{"compound": "Al5Ni2Ru3", "space_group": "P2/m", "method": "DFT-r2SCAN", "ΔH_f [eV/atom]": -0.77}
{"compound": "AgBaP", "space_group": "I41md", "method": "DFT (LDA)", "remark": "doubtful: the gap is so narrow that the bands may be crossed or inverted", "calculated minimum direct band gap [eV]": 0.186}